{"formula": "tetragonal SrTiO3", "sg": "I4/mcm", "case": "Cr on Ti's site, charge +1, spin 1/2, about C1 symmetry, nucleus: Cr with 6 O at 1.75 to 2.11 Å, part of the defect and with the most spin", "xc": "DD-PBE0 on HSE06 geometries", "remark": "not checked against measurements; some of the distortion may be the host's own", "⁵³Cr quadrupolar coupling constant CQ [MHz]": -3.63}
{"formula": "periclase (magnesia)", "case": "Cr_Mg, charge +2, spin 1, about C2h symmetry, nucleus: Cr with 6 O at 1.92 to 1.99 Å, part of the defect and with the most spin", "xc": "DD-PBE0 on HSE06 geometries", "remark": "not checked against measurements", "⁵³Cr quadrupolar coupling constant CQ [MHz]": 35.1}
{"formula": "c-elemental silicon", "case": "Cr_i-Ga_Si pair, charge +1, spin 2, about Cs symmetry, nucleus: Cr with 1 Ga at 2.46 Å and 9 Si at 2.52 to 2.82 Å, part of the defect and with the most spin", "xc": "r2SCAN on HSE06 geometries", "remark": "not checked against measurements", "⁵³Cr quadrupolar coupling constant CQ [MHz]": 11.4}